vdW-DF3-opt1 predicts that GeRh2SiSr2 (P4mm) (-3% biaxial strain in the (001) plane) (remark: doubtful) has an E_strain of 17.00 meV atom⁻¹.
WC predicts that InNi4Ga3 (R-3m) has a N(E) within ~0.2 eV of EF of 0.449 states/eV per atom.